{"compound": "NRu₂", "space_group": "Pnnm", "method": "HSE", "density of states within about 0.4 eV of the Fermi level [states/eV per atom]": 0.605, "highest zone-centre vibration of the computed cell [cm⁻¹]": 624.7}
{"compound": "PtSe₈Zr₃", "space_group": "P-3m1", "method": "DFT-LDA", "density of states within about 0.4 eV of the Fermi level [states/eV per atom]": 0.182}
{"compound": "As₂CaP₂Pd₂", "space_group": "Immm", "method": "revTPSS", "density of states within about 0.4 eV of the Fermi level [states/eV per atom]": 0.252}
{"compound": "Fe4SiGe3", "space_group": "Im-3m", "method": "sX-LDA", "remark": "doubtful", "density of states within about 0.4 eV of the Fermi level [states/eV per atom]": 0.165}
{"compound": "Ba5Ga", "space_group": "P4/mmm", "method": "GGA-PBEsol", "density of states within about 0.4 eV of the Fermi level [states/eV per atom]": 1.370}
{"compound": "L12-ordered CuPt₃", "method": "r²SCAN", "remark": "doubtful", "density of states within about 0.4 eV of the Fermi level [states/eV per atom]": 0.775}
{"compound": "Co₃MgNiSc", "space_group": "R3m", "method": "r2SCAN+rVV10", "density of states within about 0.4 eV of the Fermi level [states/eV per atom]": 0.744, "spin polarisation near the Fermi level [%]": -53.73, "largest spin moment on one atom [μB]": 1.616, "energy of mixing from MgScNi4 and MgScCo4 in the F-43m structure [meV/atom]": 7.751}
{"compound": "MgMoSe4", "space_group": "C2/c", "method": "optB88-vdW", "density of states within about 0.4 eV of the Fermi level [states/eV per atom]": 0.383}
{"compound": "In₇N₃Sb₄", "space_group": "R3", "method": "v2-sregTM", "density of states within about 0.4 eV of the Fermi level [states/eV per atom]": 0.218}
{"compound": "CoFePt₂", "space_group": "P4/mmm", "method": "GGA-PBEsol", "density of states within about 0.4 eV of the Fermi level [states/eV per atom]": 0.872, "spin polarisation near the Fermi level [%]": -38.17, "highest zone-centre vibration of the computed cell [cm⁻¹]": 257.8, "largest spin moment on one atom [μB]": 3.025}
{"compound": "Mo₅Ti", "space_group": "P-1", "method": "r²SCAN", "density of states within about 0.4 eV of the Fermi level [states/eV per atom]": 0.563}
{"compound": "Ti3MoCu2", "space_group": "P4/mmm", "method": "DFT-LDA", "density of states within about 0.4 eV of the Fermi level [states/eV per atom]": 1.117}
{"compound": "Ga₃HfNiZr", "space_group": "R3m", "method": "optPBE-vdW", "density of states within about 0.4 eV of the Fermi level [states/eV per atom]": 0.803, "energy of mixing from Hf2NiGa3 and Zr2NiGa3 in the R-3m structure [meV/atom]": 1.371}
{"compound": "Al₆Cu₂Pt₃Rh", "space_group": "I4mm", "system": "+2% equibiaxial strain in (001)", "method": "N12", "density of states within about 0.4 eV of the Fermi level [states/eV per atom]": 0.366, "mean in-plane stress, positive in tension [GPa]": 3.585}
{"compound": "Ni6Au3Zn2Cu", "space_group": "C2/m", "method": "HSE", "remark": "doubtful: the cell isn't fully relaxed", "density of states within about 0.4 eV of the Fermi level [states/eV per atom]": 0.208, "spin polarisation near the Fermi level [%]": 8.81, "largest spin moment on one atom [μB]": 0.945}
{"compound": "Mo₃Se₆TaTe₂", "space_group": "P2/m", "method": "HSE", "density of states within about 0.4 eV of the Fermi level [states/eV per atom]": 0.375}